## intermetallic ScRhPtZn(110) (space group No. 216), 6.6 Å thick
vdW-DF2 results
WF: 4.49 eV

## intermetallic Hf5RuRh4, slab model of the (110) surface, approximately 9 Å thick
SOGGA results
WF: 4.10 eV

## yttrium rhodium silicide Y2Rh3Si (space group No. 194), (10-10) slab, 14.2 Å thick
r2SCAN+SOC results
WF: 3.22 eV

## intermetallic CoAu2AgIn(11-20) (space group No. 156), 8.7 Å thick
DFT-r2SCAN results
remark: doubtful: the cells may differ in a second way, such as a distortion that only some of them made, so their differences needn't come from the stated change
WF: 4.52 eV

## intermetallic Ru5Rh(010) (space group No. 8), 8.1 Å thick
DFT-r2SCAN results
WF: 4.40 eV

## palladium platinum antimonide PdPtSb2 (space group No. 164), (10-10) slab, 10.7 Å thick
rev-vdW-DF2 results
WF: 4.62 eV

## CoPtCuAl5 (space group P4mm), (110) surface, 4.0 Å film
r2SCAN+rVV10 results
WF: 4.58 eV

## Ti2CoIn (space group C2/m), (100) surface, 12.3 Å film
DFT-HSE06 results
WF: 2.96 eV

## intermetallic MgRuGa, slab model of the (110) surface, approximately 14 Å thick
DFT-r2SCAN results
WF: 4.21 eV

## intermetallic Fe2Co3Pt4(001) (space group No. 12), 22.5 Å thick
DFT-PBEsol results
WF: 4.62 eV

## intermetallic Nb5Sn(100) (space group No. 65), 9.2 Å thick
HSE03 results
WF: 4.66 eV

## Fe4Al3 (space group I4/mmm), (101) surface, 8.7 Å film
DFT-HSE06 results
WF: 3.82 eV

## niobium nickel germanide NbNiGe (space group No. 62), (100) slab, 6.2 Å thick
optB86b-vdW results
WF: 4.84 eV

## D022 NbAl3(100), 7.6 Å thick
DFT-HSE06 results
WF: 4.37 eV

## ytterbium aluminum silicide YbAl2Si2 (space group No. 164), (11-20) slab, 12.4 Å thick
MS-PBEl results
WF: 3.77 eV

## intermetallic Pt3Ni4(11-20) (space group No. 160), 5.3 Å thick
DFT-r2SCAN results
WF: 4.84 eV

## intermetallic Au2Cu3In(10-10) (space group No. 189), 8.5 Å thick
r2SCAN+SOC results
WF: 4.96 eV

## W2B (space group I4/mcm), (101) surface, 7.2 Å film
DFT-r2SCAN results
WF: 4.30 eV

## LaCoGeN(100) (space group No. 129), 9.6 Å thick
DFT-HSE06 results
WF: 2.97 eV

## MgNbZn2 (space group P4/mmm), (110) surface, 8.3 Å film
DFT-HSE06 results
WF: 3.93 eV

## intermetallic MnFe3(0001) (space group No. 194), 7.8 Å thick
DFT-r2SCAN results
WF: 4.62 eV

## hexagonal Fe3Ge(10-11), 9.0 Å thick
optPBE-vdW results
WF: 4.49 eV

## intermetallic Pt7Pd2(0001) (space group No. 162), 20.3 Å thick
DFT-r2SCAN results
WF: 5.75 eV

## V3W3Mo2 (space group Immm), (010) surface, 10.9 Å film
r2SCAN+SOC results
WF: 4.79 eV

## titanium nickel phosphide Ti4Ni2P3 (space group No. 38), (010) slab, 16.1 Å thick
r2SCAN+rVV10 results
remark: doubtful: the smearing may have much effect on the result
WF: 3.74 eV

## molybdenum tin oxide MoSn2O6 (space group No. 136), (001) slab, 19.4 Å thick
DFT-PBEsol results
remark: doubtful
WF: 4.19 eV

## ZnIn8, (100) film, about 10 Å thick ({110} on the underlying cubic axes), with Al for the outermost In
DFT-r2SCAN results
WF: 3.95 eV

## orthorhombic GdTiO3(001), 5.3 Å thick
DFT-r2SCAN results
remark: doubtful: the cells may be in different spin or electronic states, so their differences needn't come from the stated change
WF: 2.95 eV

## ordered SrMg0.5Zn0.5, slab model of the (110) surface, thickness ≈ 8 Å, Tl substituted for the outermost Mg
PBEsol+D3(BJ) results
WF: 2.98 eV

## Ca2Pd6Sb3 (space group P-62m), (10-10) surface, 13.2 Å film
optB88-vdW results
WF: 3.89 eV

## copper zirconium fluoride CuZrF6 (space group No. 12), (001) slab, 12.4 Å thick
DFT-PBEsol results
WF: 7.86 eV

## Ni5Ge (space group Cmme), (110) surface, 6.0 Å film
DFT-PBEsol results
WF: 5.10 eV